- HfZrNbN3 [Imm2, no. 44]: rev-vdW-DF2 volume 11.4 Å³/atom
- TiSnSe4 [P3m1, no. 156], P3m1 order with 50% unlike pairs: HSE06 computed band gap 0.00 eV
- Ti3NbSi2Ge2 [Pmmm, no. 47], at 16 GPa: PBE volume 14.3 Å³/atom
- W2NbAl9 [P-1, no. 2]: r²SCAN density 6.425 g/cm³, mean distance to the nearest neighbour 2.651 Å, lattice constant a 4.970 Å, lattice constant b 5.390 Å, lattice constant c 7.213 Å, mean distance from the W site to its 12 nearest neighbours 2.777 Å